## WMoSSe<sub>3</sub> (#156), neutral vacancy on the Se sublattice (V<sub>Se</sub>) (site 1 of 3), 24-atom cell, from the pure elements
PET-OMat-S+D3(BJ) (machine-learned potential) results
E<sub>f</sub>: 3.15 eV

## ordered Hf<sub>0.75</sub>Zr<sub>0.25</sub>O<sub>2</sub> (#121), neutral O self-interstitial (O<sub>i</sub>), 24-atom cell, from the pure elements
AM05 results
remark: doubtful: it includes the strain energy of another functional's geometry
E<sub>f</sub>: 2.07 eV